Calculated properties

amorphous InGaZnO4, Zn atom (bonded to 4 O; 3.21 Å from the defect) at an O vacancy holding one H (charge -1; as H on metal; the missing O was bonded to 3 In and 1 Zn; nearest metals Zn at 1.5 Å, Zn at 1.7 Å, Zn at 1.8 Å, Zn at 2.4 Å and Zn at 3.2 Å)
functional: r²SCAN
remark: not checked against measurements; a learned potential made the glass; metals trap two of the electrons, and in HSE06 such forms are almost never as stable as charge +1; includes a lasting rearrangement of the glass; without the cell's charged background, about 0.2 eV higher per unit of positive charge; with the core hole its sign may differ
initial-state zinc 1s core-electron binding energy minus its mean value in the film without defects: -0.34 eV
initial-state chemical shift of the Zn 1s XPS binding energy from the same atom's defect-free value: 0.17 eV